When the AlGaAu (110) surface (space group P4mm) (10.8 Å thick film) is calculated with DFT-PBEsol, the γ_surf is 0.81 J/m².

When the zinc-blende HgSe (110) surface (10.9 Å thick film) is calculated with PBEsol+D3, the theoretical band gap is 0.36 eV. Experimentally, bulk HgSe (F-43m) has a band gap of 0.0 eV (zero-gap material).